Neutral zinc on the tin site in ZnSnSiO5 (Amm2, no. 38) (48-atom cell) was studied in GGA-PBEsol, where its M_tot per cell equals 2 μ_B and its maximum local spin moment equals 0.408 μ_B.
Within GGA-PBEsol, Mo2CoNi4Cu (P4/mmm, no. 123) is found to have a lattice parameter a of 3.602 Å, a lattice parameter c of 7.201 Å, a ρ of 9.762 g/cm3, an average nearest-neighbor distance of 2.541 Å and a mean nearest-neighbour (NN) distance of molybdenum for a coordination number of 12 of 2.546 Å.